crystal	system	method	remark	result
In-Zn-O in the amorphous phase (In:Zn at. ratio 1:2)	Zn atom (bonded to 4 O and 1 H; to 4 O without the defect; 1.77 Å from the defect) at interstitial H (charge -1; as H on metal; nearest metals Zn at 1.7 Å, Zn at 1.7 Å, Zn at 1.8 Å, Zn at 2.8 Å and In at 3.2 Å)	r²SCAN	such values missed their lab check; a learned potential made the glass; it may ionize in a larger cell; usually not the lowest form at this charge	zinc-67 quadrupolar coupling C_Q -18.7 MHz; EFG asymmetry parameter η 0.56
Si(001)-(2×1):Cl with rebonded SB steps	reaction PH3(g) + Cl* → PH2* + HCl(g) (exchange with a surface group; the two bonds swap partners) at a surface Si atom that is rebonded to a step, periodic surface cell, 4.73 nm²	HSE06-D3(BJ)//r2SCAN+rVV10	not checked against measurements	binding energy before reaction (negative if bound) -0.38 eV; energy of reaction between isolated reactants and isolated products 0.37 eV; reaction energy ΔE, separated reactants → adsorbed products (before desorption) 0.42 eV
gas-phase reaction SnCl3(NHiPr) → SnCl3(NH2) + propene	-	PBE0-D3(BJ)	-	imaginary frequency of the transition state (absolute value) 1212 1/cm; breaking C-H bond length in the transition state 1.676 Å; breaking N-C bond length in the transition state 1.557 Å; forming N-H bond length in the transition state 1.155 Å
c-[C(CHCH)CHCHCHCHCH]* + O* → c-[C(CHC)CHCHCHCHCH]* + OH* on Mo(111)	-	harmonic transition-state theory on optB88-vdW//rev-vdW-DF2	the same calculation in rev-vdW-DF2 missed its lab check on barriers	200 °C forward rate constant per site at unit coverages, log10(k/s⁻¹) 7.2; 300 °C forward rate constant per site at unit coverages, log10(k/s⁻¹) 8.3; 400 °C forward rate constant per site at unit coverages, log10(k/s⁻¹) 9.1; lg(k_rev/s⁻¹) at 300 °C, site-normalised, unit coverages 8.7
the aqueous conversion of [VO(C2HO4)(OH)(H2O)2]⁺ (distorted octahedral, singlet, ligand bound by 2 carboxyl O, protonated at carboxyl O) to [VO(C2HO4)(OH)(H2O)3]⁺ (octahedral, singlet, ligand bound by 1 carboxyl O, protonated at carboxyl O)	balanced by liquid water; ligand, in any protonation state: oxalate	PBE0-D3(BJ)/SMD//B3LYP-D4 with no outer waters	not checked against measurements	ΔG°(25 °C) 18.7 kJ mol⁻¹
bare (110) face of tungsten	reaction Hf(NMe2)4 → C8H23HfN4* + H* (by C-H scission; Hf(NMe2)4 = tetrakis(dimethylamido)hafnium) at a full inhibitor layer of thiophene (bound by thiophene → C4H4S*; 2.7 per nm²), less one molecule per cell,, simulation cell cross-section 1.48 nm²	r2SCAN+rVV10	not checked against measurements	saddle-point energy relative to the isolated reactants -0.46 eV; activation barrier relative to the adsorbed state 0.67 eV; ΔETS, inhibited minus uninhibited surface, each at its best site 3.16 eV; energy change of reaction from isolated reactants to adsorbed products -1.61 eV
wurtzite aluminum nitride	N_Al defect, μ_tot(q = +3) = 1 μB, μ_tot(q = +2) = 0 μB, q = +2 in a metastable atomic configuration	HSE	such energies were too low in their lab check	vertical luminescence energy for conduction-band electron capture, initial defect charge +3 4.17 eV; vertical photoionization energy for hole emission from charge state +3 1.43 eV
wurtzite GaN co-doped with Mg (25% of cation sites) and Si (25% of cation sites)	fully relaxed, single Ga24Mg12Si12N48 SQS, single domain	r2SCAN+rVV10	-	clamped-ion contribution to the piezoelectric constant e33 -0.64 C/m²; piezoelectric tensor component e33, internal-displacement contribution 1.73 C/m²; C33 (clamped-ion) 458 GPa
ruthenium at the (001) twist boundary (Σ5) of fcc copper	occupying Cu lattice sites, 3.13 solutes per nm²	LDA	the functionals differ on the solute's moment	ruthenium solute magnetic moment 0.00 μ_B
organosilicate glass (SiCOH) with one methyl group to three Si (modelled as Si30C10O55H30)	reaction Si-O + HCl → Si-Cl + H-O of one molecule with one Si-O bond, at one 1.62 Å bond picked as typical, with the attacked Si bonded to 4 O, and the leaving O to 2 Si at an angle of 137° to the bond	transition-state theory on r2SCAN+rVV10	not checked against measurements; the glass is a bond-switching model; the highest of 2 saddles; rough, as the saddle's unstable mode wasn't resolved; a higher saddle may lie on the way; no tunnelling or back reaction	log10 prefactor (s⁻¹, incl. ZPE term, 25 °C) 11.0; log10(k/s⁻¹) at 400 °C, with the molecule already next to the bond 0.6; decadic logarithm of the rate in s⁻¹, normalised per bond, with the dissolved molecules in equilibrium with 1 bar of gas at 400 °C -5.5; log10 prefactor (s⁻¹, incl. ZPE term, 400 °C) 11.7; log10(k/s⁻¹) at 900 °C, with the molecule already next to the bond 5.6; decadic logarithm of the rate in s⁻¹, normalised per bond, with the dissolved molecules in equilibrium with 1 bar of gas at 900 °C -0.8
gas-phase reaction Si(CH3)3(NHSi(CH3)3) + Si(NH2)4 → Si(CH3)3(NH2) + Si(CH3)3(NHSi(NH2)3)	second reactant: a molecular model of an amino group; surface modeled: silicon nitride	ωB97M-V//ωB97X-D3(BJ)	not checked against measurements	enthalpy of reaction at 298 K 1.2 kJ mol⁻¹; ΔG_rxn (100 °C, 1 bar) -7.1 kJ mol⁻¹; ΔG_rxn (200 °C, 1 bar) -9.3 kJ mol⁻¹; ΔG_rxn (300 °C, 1 bar) -11.4 kJ mol⁻¹; ΔG_rxn (400 °C, 1 bar) -13.5 kJ mol⁻¹
gaseous SiH(NH2)	name: amidohydridosilicon	ωB97X-D3(BJ)	-	ZPVE 0.919 eV; lowest harmonic frequency 585 1/cm; maximum harmonic wavenumber ν̃_max 3695 1/cm